{"compound": "adsorbed O₂ on bare Co(0001)", "system": "coverage 1.19 per nm², intact", "method": "r2SCAN+rVV10", "remark": "a lower site may have been missed; at best metastable, as a reacted form is lower in r2SCAN+rVV10", "shortest bond from adsorbate O to surface Co [Å]": 1.78, "largest change in O-O bond length on adsorption [Å]": 0.289}
{"compound": "O₃/CoSi₂(111), clean surface, Si-Co-Si trilayer termination", "system": "coverage 0.91 per nm², intact", "method": "r2SCAN+rVV10", "remark": "at best metastable, as a reacted form is lower in r2SCAN+rVV10", "shortest bond from adsorbate O to surface Co [Å]": 2.00, "shortest bond from adsorbate O to surface Si [Å]": 1.77, "largest change in O-O bond length on adsorption [Å]": 0.232}